Compound  Symmetry  Functional  Remark  InGaAlAs3–InGaAlSb3 mixing energy (Pm endmembers as reference) [meV per atom]
InGaAlSb2As  Pm  GGA-PBE  doubtful: it includes the strain energy of another functional's geometry  29.60